Computed values

crystal, symmetry, system, lab value, theory, remark, result
Al1 Ni2 Tb2, Immm, "(112) surface, no spin", -, r²SCAN, -, surface formation energy 1.32 J m-2
Si10 Ta1 V2 W2, I4/mmm, (114) surface, -, r²SCAN, -, surface formation energy 2.39 J m-2
Ho3 O7 Sb1, Cmcm, (110) surface, -, r²SCAN, -, surface formation energy 1.41 J m-2
Bi3 In1 O6, R-3, interstitial Cu (Cu_i), -, the study of a defect in DD-RSH-CAM (with r²SCAN's lattice and size correction), -, "donor ionisation energy E_C − E_D calculated with DD-RSH-CAM 1.04 eV; E_A − E_VBM of the defect (DD-RSH-CAM) 3.14 eV; min(E_T − E_V, E_C − E_T) for the deepest defect level in DD-RSH-CAM 1.62 eV"
ZnScGaO4, R3m, -, -, r²SCAN+rVV10, -, B_0 189 GPa
Bi16Ti15VO56, P-1, -, -, r²SCAN, -, heat of formation -2.37 eV/atom
ZrFeIr, Imma, -, -, r²SCAN, -, Wulff shape elongation 1.02; flatness of the Wulff construction 1.03; proportion of the equilibrium particle surface occupied by the dominant facet type 28.7 %; surface energy weighted by Wulff facet area fractions 2.41 J m-2; formation energy ΔE_f for a 5 nm crystallite -0.332 eV/atom; sphericity (Wulff construction) 0.97
In4 Ta11, P2/m, (001) surface, -, r²SCAN, -, r2SCAN molecular adsorption energy of H2 -0.64 eV
O8 P2 Sr1 Ti1, C2/c, -, "density = 3.492 g/cm³ (single crystal, 298 K, X-ray density, single-crystal X-ray diffraction)", r²SCAN+rVV10, -, density ρ 3.53 g/cm^3; E_compound − E_competing phases -11 meV/atom; energy of cohesion 6.06 eV/atom
Ga2 Mn1 O4, Fd-3m, "double counting: following, kelvin: 600", -, "r²SCAN+DMFT at 600 K, paramagnetic", -, "energy gap from paramagnetic DMFT 3.2 eV; DMFT long-time local moment along one axis in the paramagnetic state, maximum over sites 4.83 μB; largest instantaneous local magnetic moment along one axis from DMFT 4.84 μB"
Cd8 Se1 Te7, F-43m, -, -, r²SCAN+rVV10, -, heat of formation -0.54 eV/atom
Nb4 O12 Sr3, Im-3, -, -, r²SCAN, -, Wulff shape elongation 1; flatness of the Wulff construction 1; surface energy weighted by Wulff facet area fractions 1.257 J m-2; formation energy ΔE_f for a 5 nm crystallite -2.989 eV/atom
As1 Bi17 In6 O36, P1, -, -, r²SCANh, -, calculated band gap E_g 3.21 eV
O1 Zr2, P312, (11-23) surface, -, r²SCAN, -, surface formation energy 1.82 J m-2
Fe1 Mn2 Si1, F-43m, -, -, GGA-PBEsol, -, net spin moment 0.00 Bohr magnetons per atom
Hg1 Sb1 Tl2, P4/mmm, -, -, r²SCAN+rVV10, -, average volume per atom 27.6 Å³ per atom
Al1 Tm1, Cmcm, -, -, r²SCAN+rVV10, 4f moments left out; the magnetic order is undecided, net spin moment 0.17 Bohr magnetons per atom
O1 Ra3 Si1, Pnma, -, -, HSE, -, calculated band gap E_g 0.79 eV
B1 Se1 Ta1, R-3m, -, -, optB86b-vdW, -, heat of formation -0.81 eV/atom
Cu1 Ni1 Sb2, P-3m1, "(10-10) surface, sites: 1", -, "RPA, on RPBE's structures", -, E_ads(H) from the RPA 0.07 eV; CO adsorption energy (RPA) -0.43 eV; RPA adsorption energy of H relative to that of CO 0.50 eV
Ca8La8Fe8Sn7RuO48, P1, -, -, r²SCAN+U, -, B_0 172 GPa
N5 Sc4 Ta1, C2/m, -, -, r²SCAN+rVV10, -, density ρ 6.50 g/cm^3; E_compound − E_competing phases 23 meV/atom; energy of cohesion 7.04 eV/atom; Fermi-level density of states 0.19 per eV per atom
Ag4 S5 Te1, P-1, -, -, r²SCAN+rVV10, -, average volume per atom 24.2 Å³ per atom
P2 Se1 Y3, P-3m1, -, -, r²SCAN+rVV10, -, B_0 89 GPa
Hf1 Ir1 Ti1, Imma, (121) surface, -, r²SCAN, -, electron work function 3.83 eV
SrPd2Bi2, P21/m, -, -, r²SCAN+rVV10, another defect is cheaper, lowest E_f (antisite pair) 1.56 eV
In2 La1 Se4, R-3m, -, -, rev-vdW-DF2, -, heat of formation -0.93 eV/atom
Ge2 Ni1 O6 Zn1, C2/c, start: r²SCAN, -, DFT (r²SCAN), -, starting DFT (r2SCAN) gap for G0W0 2.17 eV
Ge2 Ho1 Mn6 Sn4, P6/mmm, (10-10) surface, -, RPBE, -, surface formation energy 1.00 J m-2
Sc3AgS, Pnma, -, -, r²SCAN, -, elastic shear modulus 35 GPa; E-modulus 91 GPa
Ga1 N3 Y4, P63/mmc, -, -, r²SCAN, -, heat of formation -1.58 eV/atom
Mo1 S1 Se1, P-3m1, Cl at the Se position (ClSe), -, the study of a defect in HSE06 (with r²SCAN+rVV10's lattice and size correction), -, HSE06 donor charge transition level below the conduction band minimum 0.63 eV; acceptor transition level of the defect above the valence band maximum (HSE06) 1.27 eV; deepest defect level from the nearest band edge (HSE06) 0.63 eV